First-principles data

r²SCAN gives N3 Zr4 (C2/m, No. 12) a modulus of elasticity in shear of 111 GPa and a Young's modulus (Y) of 284 GPa.